Calculated properties

Crystal	Symmetry	Functional	Remark	Formation energy referenced to the Fm-3m phases of VW3 and VCr3 [meV/atom]
V3Cr7W2	Immm, orthorhombic	DFT (LDA)	doubtful: it includes the strain energy of another functional's geometry	23.86